DFT results

Task: estimate the LDA+U result for GdCo2Ge2 (#139).
Answer: density of states within about 0.4 eV of the Fermi level 0.725 states/eV per atom and largest spin moment on one atom 6.940 μB

Task: estimate the r2SCAN+rVV10 result for CaTiN2 (#156) (remark: doubtful: it includes the strain energy of another functional's geometry).
Answer: formation energy -1.44 eV per atom

Task: estimate the vdW-DF-cx result for CoPtCu5 (#8) (-1% biaxial strain in the (001) plane).
Answer: density of states within about 0.2 eV of the Fermi level 0.713 states/eV per atom, spin polarisation near the Fermi level -52.12 % and largest spin moment on one atom 1.493 μB

Task: estimate the mTASK result for bcc argon.
Answer: theoretical band gap 14.60 eV
Experiment gives Ar (fcc, Fm-3m) a band gap of 14.19 eV.

Q: What does PET-OMat-S (machine-learned potential) give for LaFe2Ge (P63/mmc)?
A: The lowest optical phonon at the zone centre (negative if imaginary) is 42.31 cm⁻¹.

Task: estimate the OFR2 result for MgIrRuCoC (#47).
Answer: formation energy -0.03 eV per atom

Q: What does TM give for Mo2VSi2 (#127)?
A: The density of states within about 0.2 eV of the Fermi level is 0.808 states/eV per atom.

Task: estimate the DFT (PBEsol) result for K2VI5Br (I4mm).
Answer: largest spin moment on one atom 1.253 μB

Q: What does r2SCAN meta-GGA give for Fr2AgCl6 (#225) (at 4.5 GPa)?
A: The volume is 25.9 Å³ per atom.

Task: estimate the BEEF-vdW result for Zr3InN (#221) (-1% uniaxial strain along [001]) (remark: doubtful).
Answer: energy relative to the unstrained cell -1.446 meV/atom

Q: What does vdW-DF3-opt2 give for SrIr2B2 (#70)?
A: The density of states within about 0.2 eV of the Fermi level is 0.177 states/eV per atom.

Q: What does PET-OMAD-S+D3(BJ) (machine-learned potential) give for Hg2PbSiP4 (#82)?
A: The shear modulus (Hill average) is 28.27 GPa, the Young's modulus (Hill average) is 75.26 GPa, the elastic constant C11 is 98.58 GPa, the elastic constant C12 is 61.24 GPa, the elastic constant C13 is 63.13 GPa and the elastic constant C33 is 95.23 GPa.

Q: What does DFT (PBEsol) give for Co2Ni2Cu3 (#44) (-1.5% uniaxial strain along [001])?
A: The theoretical band gap is 0.00 eV.

Task: estimate the LDA+U result for VOF2 (vanadium oxydifluoride) (#44) (spins 90° spiral).
Answer: magnetic moment 0.00 μB per atom

Task: estimate the MACE-MPA-0 (machine-learned potential) result for NpH3 (neptunium trihydride) (#164) (remark: doubtful).
Answer: volume 9.9 Å³ per atom

Task: estimate the DFT (PBEsol) result for VMnPt4Al2 (#99).
Answer: density of states within about 0.4 eV of the Fermi level 0.685 states/eV per atom and largest spin moment on one atom 3.603 μB

Q: What does r2SCAN-L give for WPdNi6 (P4/mmm)?
A: The density of states within about 0.2 eV of the Fermi level is 0.808 states/eV per atom.

Q: What does vdW-DF3-opt2 give for C2H9N11O8 (#15) (at 2 GPa)?
A: The electron effective mass is 5.23 electron masses.

Task: estimate the r2SCAN meta-GGA result for CrCo5 (#65).
Answer: density of states within about 0.2 eV of the Fermi level 0.909 states/eV per atom, spin polarisation near the Fermi level -20.82 % and largest spin moment on one atom 1.727 μB

Q: What does HSE06+D3(BJ) give for SO2 (Fm-3m)?
A: The theoretical band gap is 0.66 eV.

Task: estimate the r2SCAN+D3(BJ) result for NbS2 (niobium disulfide) (#12) (remark: doubtful: the cell's symmetry or starting geometry may have kept it from a lower structure).
Answer: volume 19.2 Å³ per atom

Task: estimate the SevenNet-0 (machine-learned potential) result for ZnAg7 (#225).
Answer: bulk modulus 87 GPa

Task: estimate the HSE12 result for SnPbAs2 (#160).
Answer: theoretical band gap 0.00 eV

Task: estimate the vdW-DF-cx result for Sc5HfAu4 (#123) (remark: doubtful: it includes the strain energy of another functional's geometry).
Answer: formation energy -0.66 eV per atom